Calculated properties

According to r2SCAN, Sr2CuTiS5 (Cmc21) has a density of 3.84 g/cm³.